Simulation summary

| crystal | symmetry | system | functional | remark | highest Γ-point phonon frequency [cm⁻¹] |
|---|---|---|---|---|---|
| Ti5In | P-62m, no. 189 | -0.5% biaxial strain in the (0001) plane | SevenNet-l3i5 (machine-learned potential) | without LO-TO splitting | 192 |
| Sr3CuAg2As3 | R32, no. 155 | at 6 GPa | HSE | without LO-TO splitting | 247 |
| InGaTe | P3m1 | +1% uniaxial strain along [0001] | GGA-PBEsol | without LO-TO splitting | 139 |
| In3GaN2SbP | Cm, no. 8 | - | GGA-PBEsol | without LO-TO splitting | 529 |
| Ca2Au2PSb | P3m1, no. 156 | at 3 GPa | r²SCAN | without LO-TO splitting | 222 |
| V2Cr3 | I4/mmm | - | r²SCAN | without LO-TO splitting | 345 |
| Cs3NaAuI2Cl | Pm, no. 6 | - | GGA-PBEsol | without LO-TO splitting | 143 |
| Ta7Pt | I4/mmm, no. 139 | -1.5% uniaxial strain along [100], other dimensions held | GGA-PBEsol | without LO-TO splitting | 196 |